DFT results

When a substitutional Hf impurity (Hf_Co) in face-centered cubic cobalt (doped with 6.25% hafnium) is calculated with DFT-PBEsol, the DOS within ~0.4 eV of E_F is 1.095 states/eV per atom, the spin polarisation of the electronic states near the Fermi level is -50.62 %, the total spin magnetic moment of the cell is 22.07 μ_B and the largest local spin magnetic moment μ_spin is 1.703 μ_B.

We ran DFT-r2SCAN on substitutional In on the Sn site (In_Sn) in Zr5BSn3 in No. 193 (on 1 of 12 sublattice sites) and found that its DOS within ~0.4 eV of E_F is 0.592 states/eV per atom.

When a neutral Fe-on-Si antisite (9-fold site) in Zr2FeSi2 in C2/m (30-atom cell) is calculated with r2SCAN+rVV10, the DOS within ~0.4 eV of E_F is 0.646 states/eV per atom, the spin polarisation of the electronic states near the Fermi level is -15.33 %, the total spin magnetic moment of the cell is 10.38 μ_B and the largest local spin magnetic moment μ_spin is 2.310 μ_B.

When Ti3HfCN3 in No. 38 is calculated with DFT (LDA), the DOS within ~0.4 eV of E_F is 0.362 states/eV per atom.

When Ti substituting for Zr in YZrN2 in R-3m (1 in 7) is calculated with BEEF-vdW, the DOS within ~0.4 eV of E_F is 0.255 states/eV per atom.

When a neutral Ti-on-Nb antisite in Ti4NbCN4 in I4/mmm (50-atom cell) is calculated with DFT-PBEsol, the DOS within ~0.4 eV of E_F is 0.407 states/eV per atom.

We ran DFT (LDA) on Ti3Nb3Rh4Cu4Al2 in No. 42 and found that its DOS within ~0.4 eV of E_F is 0.776 states/eV per atom.

When Sb substituting for Sn (site 2 of 3) in SnGe in P-1 (1 in 12) is calculated with DFT-PBEsol, the DOS within ~0.4 eV of E_F is 0.180 states/eV per atom.

When Cl substituting for S (site 1 of 2) in Nb2S in C2/m (1 in 12) is calculated with DFT-r2SCAN, the DOS within ~0.4 eV of E_F is 0.545 states/eV per atom.

We ran MS0 on BaPtAuAsSb in No. 129 and found that its DOS within ~0.4 eV of E_F is 0.320 states/eV per atom.

We ran r2SCAN+SOC on a neutral Ag vacancy (site 4 of 4) in Ag4CuIn in P3m1 (24-atom cell) and found that its DOS within ~0.4 eV of E_F is 0.279 states/eV per atom.

When a neutral S-site vacancy (V_S) (site 2 of 4) in ordered PtSSe0.5Te0.5 in No. 8 (supercell of 36 atoms) is calculated with DFT (LDA), the DOS within ~0.4 eV of E_F is 0.298 states/eV per atom.

When substitutional Zr on the Hf site (Zr_Hf) in dihafnium sulfide in No. 164 (on 1 of 18 sublattice sites) is calculated with DFT-HSE06, the DOS within ~0.4 eV of E_F is 0.246 states/eV per atom.

We ran MS-B86bl on MnCo2Sn in No. 225 and found that its DOS within ~0.4 eV of E_F is 0.512 states/eV per atom, its spin polarisation of the electronic states near the Fermi level is 30.91 % and its largest local spin magnetic moment μ_spin is 3.337 μ_B. When it is measured, the ordered moment is 4 μB (L2_1, for Mn).

We ran DFT-r2SCAN on a neutral Rh-on-Zn antisite in RhPt2Zn4 in I4/mmm (28-atom cell) and found that its DOS within ~0.4 eV of E_F is 0.348 states/eV per atom.

When Pd13In3 in No. 38 is calculated with DFT-HSE06, the DOS within ~0.4 eV of E_F is 0.476 states/eV per atom.

When a neutral Au-site vacancy (V_Au) in Pd5AuIn3 in No. 193 (supercell of 36 atoms) is calculated with MS-PBEl, the DOS within ~0.4 eV of E_F is 0.357 states/eV per atom.

We ran DFT (LDA) on Mg3Ga in No. 63 and found that its DOS within ~0.4 eV of E_F is 0.324 states/eV per atom.

When a neutral Ge-site vacancy (V_Ge) in CaPdRhGe2 in No. 119 (supercell of 25 atoms) is calculated with r2SCAN+SOC, the DOS within ~0.4 eV of E_F is 0.501 states/eV per atom.

When ordered Ta0.125Nb0.875 in No. 139 is calculated with GAM, the DOS within ~0.4 eV of E_F is 1.442 states/eV per atom.

When a neutral Hf-on-Ga antisite defect (Hf_Ga) (next to 8 Ga and 4 Zr) in ordered Hf0.5Zr0.5Ga3 in No. 123 (supercell of 32 atoms) is calculated with DFT-r2SCAN, the DOS within ~0.4 eV of E_F is 0.355 states/eV per atom.

When Zr3Se2 in No. 69 is calculated with GFN1-xTB (tight binding) (remark: doubtful: it relaxed to a cell whose proportions differ from the given one's by over 8%), the DOS within ~0.4 eV of E_F is 3.508 states/eV per atom.

We ran HSE12s on As substituting for Si in Ca3Pt4Si2 in C2/m (1 in 6) and found that its DOS within ~0.4 eV of E_F is 0.373 states/eV per atom.

We ran DFT (LDA) on PdCoNiAuIn6 in Pm and found that its DOS within ~0.4 eV of E_F is 0.395 states/eV per atom.

We ran DFT (LDA) on LaPdGa2Al4 in P4/mmm and found that its DOS within ~0.4 eV of E_F is 0.250 states/eV per atom.

When substitutional Mg on the Sc site (Mg_Sc) in ScCu5 in No. 216 (doped with 25% magnesium) is calculated with DFT-r2SCAN, the DOS within ~0.4 eV of E_F is 0.475 states/eV per atom.

When a neutral Ag-on-In antisite defect (Ag_In) in Pd2AgCuIn in No. 160 (supercell of 35 atoms) is calculated with r2SCAN+D3(BJ), the DOS within ~0.4 eV of E_F is 0.501 states/eV per atom.

When La4IrO7 in No. 12 is calculated with DFT-r2SCAN, the DOS within ~0.4 eV of E_F is 0.187 states/eV per atom.

When substitutional Ag on the Au site (Ag_Au) in Nb3Au2 in No. 139 (on 1 of 10 sublattice sites) is calculated with DFT-HSE06, the DOS within ~0.4 eV of E_F is 0.497 states/eV per atom.

When substitutional Si on the Zn site (Si_Zn) in Ti2ZnN MAX phase (doped with 25% silicon) is calculated with DFT-r2SCAN, the DOS within ~0.4 eV of E_F is 0.487 states/eV per atom.

We ran SG4 on a neutral Sr-site vacancy (V_Sr) (6-fold site) in Sr3MgCu3 in No. 11 (supercell of 28 atoms) and found that its DOS within ~0.4 eV of E_F is 0.575 states/eV per atom.

When Hf substituting for V (site 1 of 2) in ZrV2SnSe8 in P2/m (1 in 4) is calculated with DFT (LDA), the DOS within ~0.4 eV of E_F is 0.512 states/eV per atom, the spin polarisation of the electronic states near the Fermi level is 50.88 %, the total spin magnetic moment of the cell is 2.759 μ_B and the largest local spin magnetic moment μ_spin is 1.429 μ_B.